Computed values

compound, symmetry, system, functional, remark, N(E) within ~0.2 eV of E_F [states/eV per atom]
AuPd, R-3m, "(10-10) plane strained biaxially by +3.6%, remaining dimensions unchanged", revPBE, doubtful, 0.655